Simulation summary

With r2SCAN+rVV10, we obtain for P6<sub>3</sub>/mmc Ta<sub>2</sub>GaC(0001) on I4/mcm W<sub>5</sub>Si<sub>3</sub>(101) an ideal work of separation (W<sub>sep</sub>) of 4.86 J m-2, a closest atomic contact across the interface of 2.53 angstrom and a ΔΦ (Ta<sub>2</sub>GaC relative to W<sub>5</sub>Si<sub>3</sub>) of 0.256 eV.